{"formula": "gas-phase reaction InH2(SiH3) → InH + SiH4", "xc": "ωB97M(2)//PBE0-D3(BJ)", "remark": "not checked against measurements", "single-step enthalpy barrier at 298 K [kJ mol⁻¹]": 145.8}
{"formula": "polar orthorhombic (Pca21) HfO2 with Ca on 3.12% of the cation sites, compensating vacancies on 1.56% of the O sites and uncompensated vacancies on 1.56% of the O sites", "case": "stress-free, one quasi-random Hf31CaO62 cell, uniform polarization reversal with oxygen crossing the cation planes, through Pbcm", "xc": "r2SCAN+rVV10", "remark": "not checked against measurements", "switching barrier Eb [meV per formula unit]": 163.0, "ΔE(reversed − initial), same dopant site occupancy [meV per formula unit]": 9.0, "half the switched polarization along c [μC/cm²]": 66.5}
{"formula": "4H-SiC(0001) with a monolayer of H (one on each outermost Si atom)", "case": "etch step (*C)3SiH + HCl(g) → (*C)2SiHCl + *CH (HCl breaking the Si-C back bond), 0.98 nm² supercell", "xc": "transition-state theory on HSE06-D3(BJ)//r2SCAN+rVV10 with a ωB97M-V cluster correction", "remark": "r2SCAN+rVV10 missed its lab check on barriers; on the hexagonally stacked one of this polytype's two terraces", "decadic logarithm of the barrier-crossing frequency per vacant site in s⁻¹ from the gas at 1 Torr and 25 °C": -43.5, "decadic logarithm of the barrier-crossing frequency per vacant site in s⁻¹ from the gas at 1 Torr and 250 °C": -23.6, "decadic logarithm of the barrier-crossing frequency per vacant site in s⁻¹ from the gas at 1 Torr and 600 °C": -13.0, "log10 of the rate constant in s⁻¹ for passage from the adsorbed state through the TS at 25 °C": -37.6}
{"formula": "PSG with a cation fraction P/(P + Si) of 1/9 (model Si32P4O74)", "case": "one He atom, diffusion bottleneck of a single cell, in an Si5P1O6 ring, centered 2.12 Å from the closest atom of the guest-free glass, closest contact d(He–O) = 2.33 Å", "xc": "rev-vdW-DF2 on r2SCAN+rVV10 geometries", "remark": "not checked against measurements; the glass is a bond-switching model", "permeation activation energy EP (maximum along the most favorable pathway through the glass, measured from the free gas) [eV]": 0.33, "diffusion barrier (highest point on the lowest-barrier path through the glass, relative to the lowest-energy site) [eV]": 0.38}
{"formula": "HCl adsorbed on fluorinated hexagonal La2O3(0001), with 15.0 F per nm²", "case": "adsorbed without dissociation, 0.83/nm²", "xc": "r2SCAN+rVV10", "remark": "one of several forms of this termination; the surface is metastable, as it has a lower form; at best metastable, as a reacted form is lower in r2SCAN+rVV10", "Bader charge on the adsorbate (net, positive for electron loss) [e]": 0.02, "shift in the local vacuum level above the surface upon adsorption [eV]": -0.01}
{"formula": "low-density amorphous structure of InGaZnO4 at 5.53 grams per cubic centimetre", "case": "Ga atom (with a share of the trapped electrons; neighbours O at 1.86, 1.87 and 1.88 Å; nearest metal Ga at 2.40 Å; 2.53 Å from the defect) at an O vacancy holding one H (charge -1; as H on metal; the missing O was bonded to 1 In and 2 Ga; nearest metals Ga at 1.6 Å, In at 2.1 Å, Ga at 2.5 Å, Zn at 3.4 Å and In at 3.5 Å)", "xc": "LAK on r2SCAN geometries", "remark": "such values missed their lab check; a learned potential made the glass; metals trap two of the electrons, and in HSE06 such forms are almost never as stable as charge +1; includes a lasting rearrangement of the glass", "quadrupole interaction constant C_Q of the ⁷¹Ga nucleus [MHz]": 17.6, "quadrupolar asymmetry parameter ηQ": 0.79}
{"formula": "amorphous SiO2 with 4.1 OH per nm²", "case": "Cl atom (bonded to Ta; Cl-Ta 2.33 Å; one of 4 alike) of intact adsorbed TaCl5, coverage 0.69 per nm²", "xc": "HSE06 ΔSCF on r2SCAN+rVV10 geometries", "remark": "its lab check passed, but had no case like this; one small patch, and a learned potential made the glass; the surface is metastable, as it has a lower form", "EB(Cl 2p3/2) (adsorbate-free surface E_vac = 0, calibrated to one experimental line) [eV]": 204.55}
{"formula": "zinc blende AlN with Mg on 12.5% of the cation sites and Si on 12.5% of the cation sites", "case": "stress-free, one quasi-random Al36Mg6Si6N48 cell", "xc": "HSE06 on r2SCAN+rVV10 geometries", "remark": "this method missed its lab check", "calculated Eg (counting any defect levels) [eV]": 3.70}